DFT results

Rh7In3 (space group C2/m) by vdW-DF-cx (remark: doubtful: it includes the strain energy of another functional's geometry) → enthalpy of formation -0.13 eV atom⁻¹
Ga6P5As (space group P31m), Ge substituting for P (GeP) (site 1 of 2), 1 in 15 by DFT (PBEsol) (remark: doubtful) → ΔE_sub 1.48 eV
NbSeTe (space group R3m), two-dimensional crystal, 2 layers by r2SCAN+SOC → electronic DOS in a window of about ±0.2 eV centered on the Fermi energy 0.958 states/eV per atom
UVC2 (space group Pnma), (100) facet, 8.3 Å film by CHGNet 0.3.0 (machine-learned potential) → surface energy σ 2.39 J m⁻²
TiTaMo2 (space group P4mm), (110) surface, 4.4 Å film by r2SCAN meta-GGA → surface energy σ 2.64 J m⁻²
TiTaWAl (space group F-43m), (110) facet, 4.5 Å film by r2SCAN meta-GGA → theoretical band gap 0.00 eV
NaICl2 (space group P6_3/mmc), (10-10) facet, 15.2 Å film by r2SCAN meta-GGA → theoretical band gap 1.52 eV
Mn3Fe4 (space group R3m) by DFT (PBEsol) (remark: not the ground state) → enthalpy of formation 0.03 eV atom⁻¹
MnFe14Ge (space group Cmmm), neutral Fe vacancy (VFe) (site 6 of 6), 32-atom cell, from the pure elements by SOGGA (remark: doubtful: it includes the strain energy of another functional's geometry) → formation energy E_f 2.53 eV
MgCd2Te3 (space group Cc) by r2SCAN meta-GGA → enthalpy of formation -0.73 eV atom⁻¹
W4Mo2C3 (space group Cm), (010) facet, 18.0 Å film by r2SCAN+rVV10 → electronic DOS in a window of about ±0.2 eV centered on the Fermi energy 0.602 states/eV per atom
ScIn4AlN6 (space group C2), neutral Al-on-In antisite (site 4 of 4), 36-atom cell, from the pure elements by r2SCAN meta-GGA → formation energy E_f -2.70 eV
Al2PSb (space group I-42d), (110) facet, 8.2 Å film by DFT (PBEsol) → surface energy σ 0.76 J m⁻²
TaSn3S6Se2 (space group Pm) by r2SCAN meta-GGA → electronic DOS in a window of about ±0.4 eV centered on the Fermi energy 0.167 states/eV per atom
La3Pt2Si4 (space group C2/m), (001) facet, 8.3 Å film by HSE06 hybrid DFT (remark: doubtful: it includes the strain energy of another functional's geometry) → surface energy σ 1.21 J m⁻²
SrPdAg (space group Imma) by r2SCAN meta-GGA → bulk modulus B 70 GPa
BaTiO3 (space group C2221), Sb substituting for Ti (site 2 of 2), 1 in 6 by r2SCAN meta-GGA → theoretical largest spacing between adjacent energy levels near the Fermi level 2.591 eV, theoretical E_gap (HOMO-LUMO) 0.000 eV [expt.: BaTiO3 (P4mm): band gap 3.3 eV (n-type)]
FePd2Ni5 (space group Pbam), neutral Ni-on-Fe antisite defect (NiFe), 32-atom cell by r2SCAN meta-GGA → electronic DOS in a window of about ±0.4 eV centered on the Fermi energy 0.950 states/eV per atom, degree of spin polarisation around EF -70.65 %, total magnetic moment per cell 28.93 Bohr magnetons, largest atomic spin magnetic moment 3.318 Bohr magnetons
B4P3As (space group P3m1), (11-20) facet, 8.1 Å film by DFT-LDA (remark: doubtful: it includes the strain energy of another functional's geometry) → surface energy σ 1.81 J m⁻²
SrAgVTe3 (space group P2_1/m), (010) facet, 8.4 Å film by HSE06 hybrid DFT → theoretical band gap 0.76 eV
YTi2Pd9 (space group P4/mmm), neutral Y-on-Pd antisite defect (YPd) (site 3 of 4), 24-atom cell by DFT-LDA → electronic DOS in a window of about ±0.4 eV centered on the Fermi energy 0.474 states/eV per atom
YBiO3 (space group C2/c), Pb substituting for Bi (PbBi), 1 in 8 by optPBE-vdW (remark: doubtful: it includes the strain energy of another functional's geometry) → ΔE_sub 1.35 eV
Hf4NbZn5 (space group P4/mmm), (101) facet, 6.5 Å film by DFT (PBEsol) → electron work function 4.12 eV
Sn4P7N (space group R3) by r2SCAN meta-GGA → electronic DOS in a window of about ±0.4 eV centered on the Fermi energy 0.208 states/eV per atom